Simulation summary

- HgZrTeO6 in P312: r2SCAN magnetic moment per atom 0.00 μB per atom
- zirconium telluride (Zr2Te5) in Pmm2, No. 25: r²SCAN+D4 magnetic moment per atom 0.00 μB per atom
- Ba3Sn6As4S15 in R3m, No. 160: r²SCAN+rVV10 magnetic moment per atom 0.00 μB per atom
- AlGe3Si6 in Imm2, No. 44: r2SCAN magnetic moment per atom 0.00 μB per atom
- ZnGa2 intermetallic in P4/mmm, No. 123: r2SCAN magnetic moment per atom 0.00 μB per atom
- tungsten nickel boride (WNiB2) in Pnma, No. 62: r2SCAN magnetic moment per atom 0.00 μB per atom
- rubidium gallium telluride (RbGaTe2) in I4/mcm, No. 140: r²SCAN+rVV10 magnetic moment per atom 0.00 μB per atom
- rubidium thallium bromide (RbTl3Br4) in Im-3m, No. 229: r²SCAN+rVV10 magnetic moment per atom 0.00 μB per atom
- Y2Mo3Si4 in P21/c: r2SCAN magnetic moment per atom 0.00 μB per atom
- PdPb intermetallic in Pm-3m, No. 221: PBEsol magnetic moment per atom 0.00 μB per atom
- indium gallium oxide (In2Ga4O9) in C2/c, No. 15: r2SCAN magnetic moment per atom 0.00 μB per atom
- lutetium hafnium rhodium antimonide (LuHf2Rh2Sb3) in Imm2, No. 44: r2SCAN magnetic moment per atom 0.00 μB per atom
- AcBiO2Se in Amm2: r2SCAN magnetic moment per atom 0.00 μB per atom
- MgNiH2 in P4/mmm: r2SCAN magnetic moment per atom 0.00 μB per atom
- Ca3Sc4Al5 intermetallic in P4/mmm, No. 123: PBEsol magnetic moment per atom 0.00 μB per atom
- K2Ti(BO3)2 in R-3m, No. 166: HSE06 magnetic moment per atom 0.00 μB per atom
- In2O2(CO3) in Cmcm, No. 63: HSE06 magnetic moment per atom 0.00 μB per atom
- iridium boride (Ir2B) in P6_3/mmc, No. 194: r2SCAN magnetic moment per atom 0.00 μB per atom
- ThReCN2 in P4/mmm, No. 123: r²SCAN+rVV10 magnetic moment per atom 0.00 μB per atom
- ordered SbOBr0.5Cl0.5 in Pm, No. 6: r2SCAN magnetic moment per atom 0.00 μB per atom
- Na2Ca3AuSb3 in Amm2: LAK magnetic moment per atom 0.00 μB per atom
- α-KTe: r2SCAN magnetic moment per atom 0.00 μB per atom
- CsPO3 in P2_1/c, No. 14: r²SCAN+rVV10 magnetic moment per atom 0.00 μB per atom
- Ba(ClO4)2 in Fddd, No. 70: r2SCAN magnetic moment per atom 0.00 μB per atom
- Rb2GeF6 in P63mc: r2SCAN magnetic moment per atom 0.00 μB per atom
- cesium magnesium tantalum oxide (CsMgTaO4) in Pna2_1, No. 33: r2SCAN magnetic moment per atom 0.00 μB per atom
- NO2Cl in Pmmn, No. 59: optB86b-vdW magnetic moment per atom 0.00 μB per atom
- chalcopyrite AgInS2: HSE06 magnetic moment per atom 0.00 μB per atom
- sodium oxide (Na2O2) in P6_3/mmc, No. 194: r2SCAN magnetic moment per atom 0.00 μB per atom
- strontium beryllium silicide (SrBeSi) in P-6m2, No. 187: r2SCAN magnetic moment per atom 0.00 μB per atom
- CsTi2Cu2As4 in C222: r2SCAN magnetic moment per atom 0.00 μB per atom
- strontium magnesium germanide (Sr2MgGe2) in P4/mbm, No. 127: r2SCAN magnetic moment per atom 0.09 μB per atom